Compound & Symmetry & Method & Magnitude of the Np spin magnetic moment with spin-orbit coupling [μ_B] & Total spin moment M$_{spin}$ with spin–orbit coupling (SOC) [μB per formula unit] \\
\hline
Na$_{2}$PbNpBr$_{8}$ & P2/m & r2SCAN+U & 2.85 & 2.88 \\